Computed values

Compound	Case	Theory	Remark	Result
the fcc Rh(111) / 2 atomic planes of rock-salt TiN(001) / fcc Rh(111) junction	listed from the bottom up, matched at 16:11:16 surface cells, strained by up to 1.6%, each crystal's close-packed rows turned from the last one's by 4° then 4°, the two leads aligned	PBEsol + Landauer transport	the same calculation in r2SCAN missed its lab check on sharp joins of pure metals; an idealized interface	specific resistance 1.63 fΩ m²; mean electron reflectance 78.3 %; Landauer conductance per unit cross-sectional area 0.4806 ×10¹⁵ S/m²
the (305)[010] symmetric tilt grain boundary in C11b MoSi2	-	LAK + Landauer transport	the same calculation in r2SCAN missed its lab check on pure metals' clean boundaries; a lower structure may exist; sensitive to the cell, as the crystal has few channels	specific resistance 14.0 fΩ m²; mean electron reflectance 62.4 %; Landauer conductance per unit cross-sectional area 0.04461 ×10¹⁵ S/m²
TiB<sub>2</sub> (21-32) twin boundary (AlB<sub>2</sub> type)	-	r2SCAN + Landauer transport	this method missed its lab check on pure metals' clean boundaries	specific resistance 3.19 fΩ m²; mean electron reflectance 51.8 %; Landauer conductance per unit cross-sectional area 0.1621 ×10¹⁵ S/m²
the fcc Au(111) / bcc W(110) junction	listed from the bottom up, matched at 14:15 surface cells, strained by up to 1.3%, close-packed rows parallel	PBEsol with spin–orbit coupling + Landauer transport	the same calculation in r2SCAN missed its lab check; an idealized interface	specific resistance 3.00 fΩ m²; average probability that an electron coming from the lower Au is reflected 72.2 %; R̄ (incident from top W) 68.7 %; Landauer conductance per unit cross-sectional area 0.2348 ×10¹⁵ S/m²
Σ17 (223)[1-10] symmetric tilt grain boundary in bcc Nb	-	LAK + Landauer transport	the same calculation in r2SCAN missed its lab check	specific resistance 0.545 fΩ m²; mean electron reflectance 50.1 %; Landauer conductance per unit cross-sectional area 0.9198 ×10¹⁵ S/m²
bcc Mo(001) / Al-terminated θ-CuAl2(001) junction	bottom-up sequence, lattice matching 4:1 (surface cells), largest strain 2.5%, in-plane rotation of close-packed rows 45° per successive crystal	LAK + Landauer transport	the same calculation in r2SCAN missed its lab check on sharp joins of pure metals; an idealized interface	specific resistance 4.81 fΩ m²; average probability that an electron coming from the lower Mo is reflected 86.0 %; mean backscattering probability for electrons from the upper CuAl<sub>2</sub> 83.2 %; Landauer conductance per unit cross-sectional area 0.1757 ×10¹⁵ S/m²
TaN (11-21) twin boundary (WC type)	-	PBEsol + Landauer transport	the same calculation in r2SCAN missed its lab check on pure metals' clean boundaries; sensitive to the cell, as the crystal has few channels	specific resistance 45.7 fΩ m²; mean electron reflectance 66.4 %; Landauer conductance per unit cross-sectional area 0.01451 ×10¹⁵ S/m²
Σ43 (335)[1-10] symmetric tilt grain boundary in fcc Al	-	LAK + Landauer transport	the same calculation in r2SCAN missed its lab check	specific resistance 0.360 fΩ m²; mean electron reflectance 33.1 %; Landauer conductance per unit cross-sectional area 0.9208 ×10¹⁵ S/m²
Σ73 (981)[-111] symmetric tilt grain boundary in bcc W	-	LAK + Landauer transport	the same calculation in r2SCAN missed its lab check	specific resistance 1.04 fΩ m²; mean electron reflectance 42.3 %; Landauer conductance per unit cross-sectional area 0.4058 ×10¹⁵ S/m²
the (10-12) twin boundary in WC-type WC	-	LAK + Landauer transport	the same calculation in r2SCAN missed its lab check on pure metals' clean boundaries	specific resistance 4.56 fΩ m²; mean electron reflectance 48.3 %; Landauer conductance per unit cross-sectional area 0.1060 ×10¹⁵ S/m²
asymmetric (-7 7 -2)/(-5 5 -6) interface between θ-CuAl<sub>2</sub> grains misoriented by 33°	-	PBEsol + Landauer transport	the same calculation in r2SCAN missed its lab check on pure metals' clean boundaries; may depend on the cell's size	specific resistance 1.34 fΩ m²; average probability that an electron coming from the (-7 7 -2) grain is reflected 55.8 %; average probability that an electron coming from the (-5 5 -6) grain is reflected 58.2 %; Landauer conductance per unit cross-sectional area 0.4242 ×10¹⁵ S/m²
(110) twinning boundary of C54 TiSi<sub>2</sub>	axis convention a < b < c	r2SCAN + Landauer transport	this method missed its lab check on pure metals' clean boundaries; a lower structure may exist	specific resistance 1.83 fΩ m²; mean electron reflectance 54.5 %; Landauer conductance per unit cross-sectional area 0.2982 ×10¹⁵ S/m²